According to r2SCAN+rVV10, a freestanding (100)-oriented cubic fluorite CeO2 (Fm-3m) film 6 cation layers thick (at -2% biaxial strain, bare) (remark: not checked against measurements) has a mean nearest-neighbor cation–anion distance in cation layer 1 from the surface (two-face average) of 2.232 angstrom, a mean nearest-neighbor cation–anion distance in cation layer 2 from the surface (two-face average) of 2.319 angstrom and a mean nearest-neighbor cation–anion distance in cation layer 3 from the surface (two-face average) of 2.326 angstrom.